Calculated properties

We ran r²SCAN on α-TeO2 and found that its magnetic moment is 0.00 μB/atom. We ran r²SCAN on orthorhombic MoBeGe (Cmcm) and found that its magnetic moment is 0.00 μB/atom. When tetragonal ordered Na0.5Li0.5F (P-4m2) is calculated with r²SCAN+rVV10, the magnetic moment is 0.00 μB/atom. We ran r²SCAN on orthorhombic Li2PbMgS4 (Pmn21) and found that its magnetic moment is 0.00 μB/atom. When Li3CrF6 (Fm-3m) is calculated with r²SCAN+U, the magnetic moment is 0.00 μB/atom. When Cs2VOF5 (I4mm) is calculated with PBEsol, the magnetic moment is 0.00 μB/atom. When hexagonal Ac3ZrSb3Te2 (P63/mcm) is calculated with r²SCAN+rVV10, the magnetic moment is 0.00 μB/atom. We ran r²SCAN on rhombohedral Na2LiScH6 (R3) and found that its magnetic moment is 0.00 μB/atom. We ran r²SCAN+rVV10 on tetragonal SrHBr (P4/nmm) and found that its magnetic moment is 0.00 μB/atom. When rhombohedral P4O6S4 (R3c) is calculated with r²SCAN+rVV10, the magnetic moment is 0.00 μB/atom. We ran r²SCAN on cubic Y2PdAl (Fm-3m) and found that its magnetic moment is 0.00 μB/atom. When Li9Hg (R-3m) is calculated with PBEsol, the magnetic moment is 0.00 μB/atom. When triclinic KHgSnF6 (P-1) is calculated with r²SCAN, the magnetic moment is 0.00 μB/atom. When LiN2 (P63/mmc) is calculated with r²SCAN, the magnetic moment is 0.00 μB/atom. When hexagonal Ti2AsSe (P-6m2) is calculated with PBEsol, the magnetic moment is 0.00 μB/atom. We ran r²SCAN+rVV10 on Na2SnBi (P4/mmm) and found that its magnetic moment is 0.00 μB/atom. We ran r²SCAN on tetragonal NaCrFeAs2 (I-4m2) and found that its magnetic moment is 0.00 μB/atom. When tetragonal MgSO4 (I41/amd) is calculated with r²SCAN, the magnetic moment is 0.00 μB/atom. When tetragonal PbMo2O6 (P4/mmm) is calculated with PBEsol, the magnetic moment is 0.00 μB/atom. When LuIr2 (Fd-3m) is calculated with r²SCAN, the magnetic moment is 0.00 μB/atom. We ran r²SCAN on monoclinic Cd5(BO3)3Cl (Cm) and found that its magnetic moment is 0.00 μB/atom. We ran r²SCAN on CsCuZrS3 (Cmcm) and found that its magnetic moment is 0.00 μB/atom. We ran r²SCAN on monoclinic FrAl3O5 (C2/c) and found that its magnetic moment is 0.00 μB/atom. We ran vdW-DF-cx on rhombohedral Cs4Ag3Cl3 (R-3m) and found that its magnetic moment is 0.00 μB/atom.